Ag4Al [Immm]
functional: SevenNet-l3i5 (machine-learned potential)
E_form: -0.04 eV per atom

Al3Ni2 [Immm]
functional: DFT-HSE06
remark: doubtful: it relaxed to a cell whose proportions differ from the given one's by over 8%
E_form: -0.40 eV per atom
observed: Al3Ni2 (P-3m1): formation enthalpy -282.42 kJ/mol, or -0.58542 eV/atom (298 K)

SnSi6C [Pm]
functional: PET-OMat-S (machine-learned potential)
E_form: 0.23 eV per atom

AlNbO4 [F-43m]
functional: SevenNet-0 (machine-learned potential)
E_form: -2.76 eV per atom

MgVO3 [Cmcm]
functional: r2SCAN+D3(BJ)-ATM
E_form: -2.81 eV per atom

CaHg4S3Te2 [R3m]
functional: PET-MAD-S 1.6 (machine-learned potential)
E_form: -0.44 eV per atom

In2GaAlSb4 [I-4]
functional: DFT-r2SCAN
E_form: -0.24 eV per atom

BaCu2SiSe2Te2 [C2]
functional: vdW-DF3-opt2
E_form: -0.58 eV per atom

CdAsP [C2]
functional: DFT-HSE06
remark: doubtful: it includes the strain energy of another functional's geometry
E_form: -0.16 eV per atom

Sr2AuO4 [I4/mmm]
functional: DFT-r2SCAN
E_form: -1.83 eV per atom

Ta2Hf2MoP5 [P-6m2]
functional: AM05
E_form: -0.99 eV per atom

TaTiW8 [P-1]
functional: OFR2
remark: doubtful: it includes the strain energy of another functional's geometry
E_form: -0.07 eV per atom

Sr2CuZnN [P4/mmm]
functional: DFT-HSE06
E_form: -0.16 eV per atom

Pb2CdSSe2 [P-3m1]
functional: r2SCAN+rVV10
E_form: -0.69 eV per atom

Pt6Zn2N [P4/mmm]
functional: SevenNet-0 (machine-learned potential)
remark: doubtful: it relaxed to a cell whose proportions differ from the given one's by over 8%
E_form: -0.03 eV per atom

ReSSe [P-3m1]
functional: rVV10
E_form: -0.13 eV per atom

CsBC [P63/mmc]
functional: WC
E_form: 0.70 eV per atom

CaYZn4 [Immm]
functional: DFT-HSE06
E_form: -0.33 eV per atom

WCuAl4 [I4/mmm]
functional: DFT-HSE06
remark: doubtful: it includes the strain energy of another functional's geometry
E_form: -0.16 eV per atom

ScAgAlSn [Pmmm]
functional: PET-OMat-S (machine-learned potential)
E_form: -0.37 eV per atom

MnAlGe [I4mm]
functional: RPA@PBEsol
remark: doubtful: it includes the strain energy of another functional's geometry
E_form: -0.20 eV per atom

Pd4Au3Al [I4/mmm]
functional: PET-OMat-S (machine-learned potential)
E_form: -0.37 eV per atom

TaWSi2As2 [P4mm]
functional: MS-PBEl
E_form: -0.27 eV per atom

HfV2WN4 [Pmm2]
functional: WC
remark: doubtful: it includes the strain energy of another functional's geometry
E_form: -1.10 eV per atom

Al5P2As3 [C2]
functional: r2SCAN+D3(BJ)-ATM
remark: doubtful: it includes the strain energy of another functional's geometry
E_form: -0.66 eV per atom

Ga4Al3As7 [R3m]
functional: PET-OMAD-S (machine-learned potential)
E_form: -0.36 eV per atom

ZnSnS2 [Pmc21]
functional: r2SCAN+rVV10
E_form: -0.60 eV per atom

CdSnPSb [I212121]
functional: PET-OMAD-S (machine-learned potential)
E_form: -0.01 eV per atom

HfZrInN [P-3m1]
functional: MACE-MPA-0 (machine-learned potential)
E_form: -1.06 eV per atom

Mg3ZnZr4Bi4 [I4mm]
functional: PET-OMAD-S (machine-learned potential)
E_form: -0.35 eV per atom

LaAuInGe2 [I-4m2]
functional: MACE-MPA-0 (machine-learned potential)
E_form: -0.45 eV per atom

CaSnTe2 [R-3m]
functional: DFT (LDA)
E_form: -0.99 eV per atom